First-principles data

RuO3(ads) → RuO2(ads) + O(ads) on Ru(0001) at a CO precoverage of 7.9 nm⁻², A = 1.02 nm²
functional: r2SCAN+rVV10//rev-vdW-DF2
remark: this method puts whole depositions too far uphill
reaction energy for separately adsorbed reactants and products: -0.90 eV